GW (G₀W₀@r²SCAN) gives ordered WS1.5Te0.5 (C2/m, no. 12) a computed band gap of 1.1 eV.
hybrid DFT (HSE06) predicts that a (110) film of SrMgLaIn (about 14 Å thick) has a computed band gap of 0.0 eV.
r²SCAN+rVV10 gives ReSeTe (F-43m, no. 216) a computed band gap of 0.3 eV.
WC gives the (010) surface of NiCu5Al4 (Cm) (4.1 Å film) a computed band gap of 0.0 eV.
r²SCAN+rVV10 predicts that Ti4Ir2Co (R-3m, no. 166) has a computed band gap of 0.0 eV.
hybrid DFT (HSE06) predicts that the (100) surface of ZnGeO3 (Pnma) (5.1 Å film) has a computed band gap of 3.1 eV.
DFT (LDA) gives CsGaP (Immm, no. 71) a computed band gap of 0.0 eV.
HSE12+SOC gives the (100) surface of YCu2Zn (Pnma, no. 62) (t_film = 3.4 Å) a computed band gap of 0.0 eV.
DFT (PBEsol) predicts that the (11-20) surface of CsYbS2 (R-3m) (7.9 Å film) (remark: doubtful: two programs disagree under PBEsol; 4f levels left out) has a computed band gap of 2.4 eV.
DFT (PBEsol) predicts that InSeO3F (P21/m) has a computed band gap of 2.8 eV.
WC predicts that SrCu2Sn (R-3m, no. 166) has a computed band gap of 0.0 eV.
TM gives TaRh (P2/m, no. 10) a computed band gap of 0.0 eV. Measurements on TaRh (phase not stated) find a band gap of 0 eV (a metal, no gap).